Computed values

* Ba2MgPd4Sb3 (P-4m2): r2SCAN+SOC density of states N(E) averaged over approximately EF ± 0.4 eV 0.429 states/eV per atom
* Ti2Fe4AlGa (Pmma), Hf substituting for Ti (14-fold site), 25% Hf: r2SCAN+rVV10 (remark: doubtful) density of states N(E) averaged over approximately EF ± 0.4 eV 0.590 states/eV per atom, electron spin polarization in an energy window around EF -20.50 %, total magnetic moment per cell 11.46 Bohr magnetons, maximum atom-resolved spin moment 2.296 Bohr magnetons
* Mn11Si5 (Pm-3m), neutral manganese on the silicon site (site 3 of 3), 32-atom simulation cell: DFT-PBEsol (remark: doubtful) density of states N(E) averaged over approximately EF ± 0.4 eV 1.045 states/eV per atom, electron spin polarization in an energy window around EF 52.71 %, total magnetic moment per cell 5.837 Bohr magnetons, maximum atom-resolved spin moment 2.224 Bohr magnetons
* Nb3WSi2C6 (P3m1): vdW-DF3-opt2 density of states N(E) averaged over approximately EF ± 0.4 eV 0.454 states/eV per atom
* ZrTi3Ge3Si5 (P2), Ga substituting for Ge (next to 2 Ge, 7 Si, 3 Ti and 2 Zr), 1 in 9: GAM density of states N(E) averaged over approximately EF ± 0.4 eV 0.394 states/eV per atom
* HfPd8Al2 (Immm): HISS density of states N(E) averaged over approximately EF ± 0.4 eV 0.246 states/eV per atom
* Ni3AuO (Pm-3m), Fe substituting for Au, 1 in 7: r2SCAN+rVV10 density of states N(E) averaged over approximately EF ± 0.4 eV 0.873 states/eV per atom, electron spin polarization in an energy window around EF -24.24 %, total magnetic moment per cell 6.314 Bohr magnetons, maximum atom-resolved spin moment 3.419 Bohr magnetons
* HfTaFe4 (F-43m): DFT-r2SCAN density of states N(E) averaged over approximately EF ± 0.4 eV 0.700 states/eV per atom, electron spin polarization in an energy window around EF 0.02 %, maximum atom-resolved spin moment 2.356 Bohr magnetons